First-principles data

Crystal	Space group	Method	Remark	Enthalpy of formation [eV atom⁻¹]	experimental value
orthorhombic Al3RhRu2	Cmmm	OFR2	-	-0.81	-
BaSrCu4O6	C2/m	HSE06 hybrid DFT	-	-1.22	-
Hg2Be3S4Se	R3m	r2SCAN meta-GGA	-	-0.64	-
monoclinic MoNb4Ta2W5	Cm	TM	doubtful: it includes the strain energy of another functional's geometry	-0.06	-
trigonal Ag2In2Sb	P-3m1	r2SCAN meta-GGA	-	0.07	-
Zr6GaSi	Pm-3	DFT (PBEsol)	-	-0.37	-
AuPd2In3	P4/mmm	r2SCAN meta-GGA	-	-0.41	-
Mg2YIr2	I4/mmm	r2SCAN meta-GGA	-	-0.47	-
orthorhombic CuGe2P3	Imm2	DFT-LDA	doubtful: it includes the strain energy of another functional's geometry	-0.11	-
MoTaC2	P3m1	r2SCAN meta-GGA	-	-0.11	-
orthorhombic AlBa2Si3	Imm2	r2SCAN meta-GGA	-	-0.37	-
cubic Cu4HfMg	F-43m	RPA@r2SCAN	-	-0.11	-
tetragonal GeSi7Ta4	P4mm	HSE06 hybrid DFT	-	-0.41	-
monoclinic Ag2HgSe3SnTe	Cm	HSE06 hybrid DFT	doubtful: it includes the strain energy of another functional's geometry	-0.31	-
LaYAg2	Amm2	r2SCAN+SOC	-	-0.27	-
Ag2CuAl	P4mm	TM	-	-0.06	-
SrZnP	C2/m	SCAN	doubtful: it includes the strain energy of another functional's geometry	-0.85	-
monoclinic AlGa2N2Sb	Cm	PET-OMat-S (machine-learned potential)	-	-0.31	-
rhombohedral AlAs2B6P5	R3m	PET-OMat-S (machine-learned potential)	-	-0.21	-
trigonal LaSb2SrZn2	P-3m1	r2SCAN meta-GGA	-	-0.81	-
BaAu2SnS2Se2	C2	RPA@r2SCAN	-	-0.86	-
La2Sc4InGa5	I4/mmm	r2SCAN+SOC	-	-0.62	-
tetragonal AlCaGa3	I4mm	OFR2	-	-0.35	-
rhombohedral PbPt2SiTi2	R3m	revTPSS	-	-0.64	-
cubic CaIr4Y	F-43m	r2SCAN meta-GGA	-	-0.72	-
tetragonal Hf3Ni	P4/mmm	DFT (PBEsol)	-	-0.22	-
Mg2Ga	P63/mmc	DFT-LDA	-	-0.02	Mg2Ga (P-62c): formation enthalpy = -35.1 kJ/mol (referred to solid Mg and solid Ga)
ZnHgC4N4Se3S	P1	DFT (PBEsol)	-	0.22	-
rhombohedral CdF6Tl	R-3	DFT-LDA	doubtful: it includes the strain energy of another functional's geometry	-1.78	-
cubic CuHfRuSc	F-43m	DFT-LDA	-	-0.43	-
rhombohedral CGaTi2	R3m	vdW-DF2	-	-0.69	-
tetragonal BaIn2La	P4/mmm	OFR2	doubtful: it includes the strain energy of another functional's geometry	-0.53	-